DFT (PBEsol) gives Ga₆AlBN₄As₄ (space group P1, #1) (remark: doubtful: it relaxed to a cell whose proportions differ from the given one's by over 8%) an energy of mixing ΔE_mix (reference states: Ga₃BN₂As₂ and Ga₃AlN₂As₂, both in space group Cm) of 5.661 meV per atom.